Computed values

cubic Cu (Fm-3m), free-standing 1.07 nm thick (100) film, conduction along [011] at 300 K, 6 atomic planes thick
functional: RPBE on rescaled r2SCAN geometries
remark: not checked against measurements
G_ball/W (ΔE_F = -0.2 eV): 14.9 G₀/nm
G_ball/W (ΔE_F = -0.1 eV): 15.1 G₀/nm
G_ball/W (ΔE_F = +0.1 eV): 15.8 G₀/nm
G_ball/W (ΔE_F = +0.2 eV): 16.0 G₀/nm

cubic Al3 Sc1 (Pm-3m), free-standing 2.36 nm thick (111) film, conduction along [10-1] at 300 K, 10 atomic planes thick
functional: RPBE on rescaled r2SCAN geometries
remark: not checked against measurements
G_ball/W (ΔE_F = -0.2 eV): 12.6 G₀/nm
G_ball/W (ΔE_F = -0.1 eV): 11.8 G₀/nm
G_ball/W (ΔE_F = +0.1 eV): 11.0 G₀/nm
G_ball/W (ΔE_F = +0.2 eV): 10.4 G₀/nm

tetragonal As1 Ta1 (I4_1md), free-standing 0.52 nm thick (100) film, conduction along [001] at 300 K, 3 atomic planes thick
functional: PBEsol on rescaled r2SCAN geometries
remark: not checked against measurements
ballistic Landauer conductance per width: 1.36 G₀/nm
area-specific ballistic conductance G_bal/A: 0.205 ×10¹⁵ S/m²
ballistic conductance per area normalized to the bulk value: 10.8
fraction of bulk conductivity at the same constant scattering time: 8.31

cubic Mo (Im-3m), free-standing 1.12 nm thick (110) film, conduction along [001] at 300 K, 5 atomic planes thick
functional: PBEsol + non-self-consistent spin-orbit coupling on rescaled r2SCAN geometries
remark: not checked against measurements
G_ball/W (ΔE_F = -0.2 eV): 19.0 G₀/nm
G_ball/W (ΔE_F = -0.1 eV): 19.2 G₀/nm
G_ball/W (ΔE_F = +0.1 eV): 22.3 G₀/nm
G_ball/W (ΔE_F = +0.2 eV): 25.1 G₀/nm

Ru (P63/mmc), free-standing 0.7 nm thick (10-10) film, 6 atomic layers, both faces Ru-terminated and cut 0.78 Å above the next layer, 300 K, current along [0001]
functional: r2SCAN meta-GGA
remark: not checked against measurements; magnetic here, unlike the bulk, perhaps spuriously; functionals differ widely on its moments
ballistic Landauer conductance per width: 10.3 G₀/nm
area-specific ballistic conductance G_bal/A: 1.13 ×10¹⁵ S/m²
ballistic conductance per area normalized to the bulk value: 0.674
fraction of bulk conductivity at the same constant scattering time: 0.371
majority-spin ballistic conductance fraction G_maj/(G_maj + G_min): 52 %

MoP (P-6m2), free-standing 1.11 nm thick (0001) film, 7 atomic layers, both faces Mo-terminated, with 5.5 F atoms/nm² adsorbed in an ordered layer on the top face, 300 K, current along [11-20]
functional: PBEsol + non-self-consistent spin-orbit coupling on rescaled r2SCAN geometries
remark: not checked against measurements; functionals differ widely on its moments
ballistic Landauer conductance per width: 8.15 G₀/nm
area-specific ballistic conductance G_bal/A: 0.571 ×10¹⁵ S/m²
ballistic conductance per area normalized to the bulk value: 0.910
fraction of bulk conductivity at the same constant scattering time: 0.369
ballistic conductance normalized to the clean-film value in the same crystallographic direction: 0.848

cubic Ta (Im-3m), free-standing 3.98 nm thick (110) film, conduction along [1-1-1] at 300 K, 17 atomic planes thick
functional: PBEsol + non-self-consistent spin-orbit coupling on rescaled r2SCAN geometries
remark: not checked against measurements
G_ball/W (ΔE_F = -0.2 eV): 80.5 G₀/nm
G_ball/W (ΔE_F = -0.1 eV): 76.9 G₀/nm
G_ball/W (ΔE_F = +0.1 eV): 67.8 G₀/nm
G_ball/W (ΔE_F = +0.2 eV): 64.5 G₀/nm

cubic Mo3 Si1 (Pm-3n), free-standing 0.43 nm thick (110) film, conduction along [1-10] at 300 K, 5 layers of atoms, each face ending in silicon
functional: RPBE on rescaled r2SCAN geometries
remark: not checked against measurements
G_ball/W (ΔE_F = -0.2 eV): 5.81 G₀/nm
G_ball/W (ΔE_F = -0.1 eV): 5.02 G₀/nm
G_ball/W (ΔE_F = +0.1 eV): 3.36 G₀/nm
G_ball/W (ΔE_F = +0.2 eV): 3.94 G₀/nm